Computed values

When monoclinic Hf<sub>2</sub>Te<sub>3</sub>(100) surface (space group P2<sub>1</sub>/m) (13.9 Å thick film) is calculated with HSE06 (remark: doubtful), the calculated band gap is 0.22 eV.
We ran HSE06 on Co substituting for Fe (site 2 of 2) in FeSi2 (space group Cmce) (1 in 8) (remark: doubtful: the run may have ended in a false, metastable or unconverged electronic or spin state) and found that its calculated widest gap near the Fermi level is 0.289 eV, its calculated gap between filled and empty levels is 0.201 eV and its largest spin moment on one atom is 0.647 μB. As measured, undoped FeSi2 (orthorhombic β, Cmce) has a band gap of 0.85 eV (298 K, direct).
When the (100) surface of CaIrFeGe2 (space group I-4m2) (6.1 Å film) is calculated with SOGGA (remark: doubtful: it includes the strain energy of another functional's geometry), the surface energy is 1.67 J/m².
We ran MACE-MPA-0 (machine-learned potential) on Sb substituting for Se (site 2 of 2) in 4Hb-TaSe2 (space group P63/mmc) (1 in 32) (remark: doubtful: it includes the strain energy of another functional's geometry) and found that its substitution energy is 1.77 eV.
We ran DD-RSH-CAM on monoclinic NaH<sub>4</sub>AsO<sub>5</sub> (space group P2<sub>1</sub>/m) and found that its calculated widest gap near the Fermi level is 9.379 eV and its calculated gap between filled and empty levels is 9.379 eV.
When the (001) surface of CrBr2 (space group P42/mnm) (9.4 Å film) is calculated with TM, the ionization energy is 4.87 eV.
We ran HSE06 on monoclinic Sn<sub>3</sub>SiSe<sub>5</sub>O<sub>3</sub> (space group C2) (remark: doubtful: it includes the strain energy of another functional's geometry) and found that its energy of mixing from Sn3SiO8 and Sn3SiSe8 in the C222 structure is 306.8 meV/atom.
We ran PBEsol on rhombohedral PtCoGe<sub>4</sub>(11-20) surface (space group R-3m) (4.1 Å thick film) and found that its work function is 4.56 eV.
We ran optB88-vdW on Sb substituting for Co in TaCo2Al (space group Fm-3m) (1 in 16) and found that its density of states within about 0.4 eV of the Fermi level is 0.701 states/eV per atom, its spin polarisation near the Fermi level is -23.86 %, its net spin moment of the cell is 12.89 μB and its largest spin moment on one atom is 0.904 μB.
When triclinic NbSe<sub>2</sub>IBr (space group P-1) is calculated with r2SCAN-L (remark: doubtful), the hole mass (harmonic mean over directions) is 1.617 m_e.
We ran HSE06 on Sc substituting for Nb in NbAu2 (space group P6/mmm) (1 in 9) (remark: doubtful) and found that its substitution energy is -1.84 eV.
When a neutral platinum-on-arsenic antisite defect (PtAs) (site 2 of 2) in hexagonal PtCaAs (space group P-6m2) (cell size N<sub>atoms</sub> = 36) is calculated with r2SCAN+SOC (remark: doubtful), the density of states within about 0.4 eV of the Fermi level is 0.474 states/eV per atom.
When cubic MoYRa<sub>2</sub>O<sub>6</sub> (space group Fm-3m) is calculated with PET-MAD-S 1.6 (machine-learned potential), the shear modulus (Hill average) is 63.38 GPa, the Young's modulus (Hill average) is 161.4 GPa, the elastic constant C11 is 225.9 GPa, the elastic constant C12 is 64.93 GPa, the elastic constant C44 is 53.98 GPa and the Poisson's ratio (Hill average) is 0.273.
When a zinc-on-cadmium substitution (ZnCd) in orthorhombic CdAg<sub>2</sub>GeS<sub>4</sub> (space group Pna2<sub>1</sub>) (1/4 substitution) is calculated with SOGGA (remark: doubtful: it includes the strain energy of another functional's geometry), the substitution energy is -0.30 eV.
We ran PET-OMat-S (machine-learned potential) on tetragonal Ni<sub>2</sub>TaMg (space group P4/mmm) and found that its shear modulus (Hill average) is 45.56 GPa, its Young's modulus (Hill average) is 118.9 GPa, its elastic constant C11 is 148.7 GPa, its elastic constant C12 is 107.0 GPa, its elastic constant C13 is 64.26 GPa and its elastic constant C33 is 151.5 GPa.
When a neutral O vacancy (site 1 of 6) in MgZnO2 (space group Cm) (36-atom cell) is calculated with LDA, the calculated widest gap near the Fermi level is 1.670 eV and the calculated gap between filled and empty levels is 1.670 eV. Experiment gives Mg0.5Zn0.5O (alloy) a band gap of 4.5 eV (film).